DFT results

DFT (r2SCAN) predicts that a neutral molybdenum-site vacancy (VMo) (site 3 of 3) in Nb₃Mo₉Al₄ (No. 115) (32-atom cell) has a density of electronic states g(E) within roughly 0.4 eV on either side of the Fermi level of 0.636 states/eV per atom.
DFT (r2SCAN) gives Mn₄GaAl₃ (No. 47) a density of electronic states g(E) within roughly 0.4 eV on either side of the Fermi level of 0.495 states/eV per atom, a spin polarization around the Fermi energy of -38.59 % and a maximum local spin moment of 2.980 Bohr magnetons.